Computed values

Calculations on Al9Mn3Y2Ca4 (No. 164) (double counting: fixed, bands: pbesol, kelvin: 600) with PBEsol+DMFT at 600 K with a fixed double counting, paramagnetic yield a paramagnet's gap by DMFT of 0.0 eV, a paramagnet's largest lasting local moment along one axis by DMFT of 3.55 μB and a largest instantaneous local moment along one axis by DMFT of 3.68 μB.
With r2SCAN+U, we obtain for NiTl2GeO5 (No. 2) a volume of 15.3 Å³/atom.
With r2SCAN+rVV10, we obtain for Ge3SiTe5 (No. 140) a volume of 26.2 Å³/atom.
With AFQMC on the volume (with the RPA's size correction and r2SCAN's curve), we obtain for Rb3OI (No. 221) a volume by AFQMC of 34.05 Å³ per atom and a bulk modulus by AFQMC of 19 GPa.
Calculations on Sr2NiGa5Si (Pmma) with r2SCAN yield a net magnetic moment of 0.00 μB/atom.
Calculations on D019 PtCo3 (double counting: fixed, bands: r2scan, kelvin: 600) with r2SCAN+DMFT at 600 K with a fixed double counting yield a magnetic ions' share of the states at the poorer edge of the gap by DMFT, taken as 0 if there is no gap or a wide band sets it of 0.00 %.
With r2SCAN, we obtain for Co9Se8 (Fm-3m) a bulk modulus of 51 GPa.
With r2SCAN+rVV10, we obtain for GaSnTe (R-3m) a bulk modulus of 28 GPa.
Calculations on MnSr3O5 (No. 103) with r2SCAN+U (remark: the magnetic order is undecided) yield a largest atomic moment of 2.34 μB, a magnetisation of 0.25 T and a lead of parallel spins over the best other order of 1 meV per magnetic atom.
With r2SCAN+rVV10, we obtain for RuWO4 (Cmm2) a volume of 10.8 Å³/atom.
Calculations on AuCu5Li6As2OCl2 (No. 123) with r2SCAN yield an energy above competing phases of 28 meV/atom and a states at Fermi level of 0.20 per eV per atom.
With HSE06, we obtain for Mn2HfSe4 (Cmmm) a calculated least direct gap of 1.81 eV.